r2SCAN meta-GGA run on zincblende Si0.5Ge0.5, Si monovacancy (VSi), an ordered alloy, net spin 2 μB at charge 0 and 3 μB at charge -1, in a metastable form at charge 0 (remark: the spin is unsure; such values missed their lab check) finished: relaxation energy in charge state 0, from the equilibrium geometry of charge state -1 = 0.03 eV, Huang–Rhys S of the final charge state 0 after a vertical transition at the geometry of charge state -1 = 2.9, effective vibrational quantum ħΩ at charge 0 along the generalized coordinate Q between charge states 0 and -1 = 11 meV, relaxation energy in charge state -1, from the equilibrium geometry of charge state 0 = 0.05 eV, Huang–Rhys S of the final charge state -1 after a vertical transition at the geometry of charge state 0 = 3.4, effective vibrational quantum ħΩ at charge -1 along the generalized coordinate Q between charge states 0 and -1 = 14 meV
HSE06 hybrid DFT run on wurtzite GaN (No. 186), substitutional Ge impurity at the N site (GeN), net spin 0 μB at charge +5 and 1 μB at charge +4, in a metastable form at charge +4 (remark: it has rearranged away from the named sites; the same atoms are lower as another defect; one charge is never the lowest (negative U); an unsure charge correction; such values missed their lab check) finished: relaxation energy in charge state +5, from the equilibrium geometry of charge state +4 = 1.21 eV, Huang–Rhys S of the final charge state +5 after a vertical transition at the geometry of charge state +4 = 41, effective vibrational quantum ħΩ at charge +5 along the generalized coordinate Q between charge states +5 and +4 = 27 meV, effective vibrational quantum ħΩ at charge +4 along the generalized coordinate Q between charge states +5 and +4 = 29 meV
HSE06 hybrid DFT run on low quartz (SiO2), Si monovacancy (VSi), net spin 0 μB at charge -2 and 1 μB at charge -3 (remark: a lower electronic state was found; an unsure charge correction; such values missed their lab check) finished: relaxation energy in charge state -2, from the equilibrium geometry of charge state -3 = 3.18 eV
HISS run on baddeleyite-type HfO2, interstitial F atom (F_i), net spin 2 μB at charge +1 and 1 μB at charge 0, in a metastable form at charge +1 (remark: the same atoms are lower as another defect; from an extrapolated curve; such values missed their lab check) finished: relaxation energy in charge state +1, from the equilibrium geometry of charge state 0 = 1.31 eV, Huang–Rhys S of the final charge state +1 after a vertical transition at the geometry of charge state 0 = 43
HISS run on 4H-SiC, substitutional F impurity at the C site (FC), on the hexagonal site of C, net spin 1 μB at charge 0 and 0 μB at charge -1, in a metastable form at charge 0 (remark: such values missed their lab check) finished: relaxation energy in charge state 0, from the equilibrium geometry of charge state -1 = 0.61 eV, Huang–Rhys S of the final charge state 0 after a vertical transition at the geometry of charge state -1 = 10, effective vibrational quantum ħΩ at charge 0 along the generalized coordinate Q between charge states 0 and -1 = 55 meV, relaxation energy in charge state -1, from the equilibrium geometry of charge state 0 = 0.47 eV, Huang–Rhys S of the final charge state -1 after a vertical transition at the geometry of charge state 0 = 7.2, effective vibrational quantum ħΩ at charge -1 along the generalized coordinate Q between charge states 0 and -1 = 58 meV
HSE06 hybrid DFT run on β-Si3N4 (P63/m), interstitial Ir, net spin 0 μB at charge +3 and 1 μB at charge +2 (remark: such values missed their lab check) finished: relaxation energy in charge state +3, from the equilibrium geometry of charge state +2 = 1.17 eV, Huang–Rhys S of the final charge state +3 after a vertical transition at the geometry of charge state +2 = 19, effective vibrational quantum ħΩ at charge +3 along the generalized coordinate Q between charge states +3 and +2 = 55 meV, relaxation energy in charge state +2, from the equilibrium geometry of charge state +3 = 1.14 eV, Huang–Rhys S of the final charge state +2 after a vertical transition at the geometry of charge state +3 = 22, effective vibrational quantum ħΩ at charge +2 along the generalized coordinate Q between charge states +3 and +2 = 46 meV
DD-r2SCAN run on bixbyite In2O3, substitutional Be impurity at the In site (BeIn), on the In site with 6 O neighbours at a mean 2.19 Å, net spin 1 μB at charge 0 and 0 μB at charge -1 (remark: the same atoms are lower as another defect; such values missed their lab check) finished: relaxation energy in charge state 0, from the equilibrium geometry of charge state -1 = 1.10 eV, Huang–Rhys S of the final charge state 0 after a vertical transition at the geometry of charge state -1 = 35, effective vibrational quantum ħΩ at charge 0 along the generalized coordinate Q between charge states 0 and -1 = 28 meV, relaxation energy in charge state -1, from the equilibrium geometry of charge state 0 = 1.22 eV, Huang–Rhys S of the final charge state -1 after a vertical transition at the geometry of charge state 0 = 35, effective vibrational quantum ħΩ at charge -1 along the generalized coordinate Q between charge states 0 and -1 = 31 meV
HISS run on sapphire (Al2O3), interstitial Rh atom (Rh_i), net spin 0 μB at charge +3 and 1 μB at charge +2, in a metastable form at charge +3 (remark: such values missed their lab check) finished: relaxation energy in charge state +3, from the equilibrium geometry of charge state +2 = 1.72 eV, Huang–Rhys S of the final charge state +3 after a vertical transition at the geometry of charge state +2 = 21, effective vibrational quantum ħΩ at charge +3 along the generalized coordinate Q between charge states +3 and +2 = 76 meV, relaxation energy in charge state +2, from the equilibrium geometry of charge state +3 = 1.82 eV, Huang–Rhys S of the final charge state +2 after a vertical transition at the geometry of charge state +3 = 23, effective vibrational quantum ħΩ at charge +2 along the generalized coordinate Q between charge states +3 and +2 = 72 meV